First-principles data

compound, symmetry, method, volume per atom [Å^3/atom]
Ti3Ni7, C2/m, DFT-r2SCAN, 11.8
Zn2CoO4, P4122, r²SCAN+U, 10.1